DFT results

At the r2SCAN meta-GGA level, Au4GaGe [P4/mmm] shows a field gradient Vzz (Ga) of -0.24 ×10²¹ V/m², a field gradient's asymmetry (Ga) of 0.00, a quadrupole coupling size (Ga) of 1.01 MHz, a highest NQR line (Ga) of 0.506 MHz, a field gradient Vzz (Ge) of 0.42 ×10²¹ V/m² and a field gradient's asymmetry (Ge) of 0.00.

According to r2SCAN meta-GGA, Sc2Ti2Sn2O [I4/mmm] has a field gradient Vzz (Sc) of -0.85 ×10²¹ V/m², a field gradient's asymmetry (Sc) of 0.14, a quadrupole coupling size (Sc) of 4.50 MHz, a highest NQR line (Sc) of 0.963 MHz, a field gradient Vzz (Ti) of -1.92 ×10²¹ V/m² and a field gradient's asymmetry (Ti) of 0.67.

According to r2SCAN meta-GGA, Sc3Ni2Ge3 (scandium nickel germanide) [Cmcm] has a field gradient Vzz (Ni) of 2.38 ×10²¹ V/m², a field gradient's asymmetry (Ni) of 0.87, a quadrupole coupling size (Ni) of 9.30 MHz and a highest NQR line (Ni) of 5.20 MHz.

At the r²SCAN+rVV10 level, Tl5YTe4 [C2/m] shows a field gradient Vzz (Y) of 1.03 ×10²¹ V/m² and a field gradient's asymmetry (Y) of 0.80.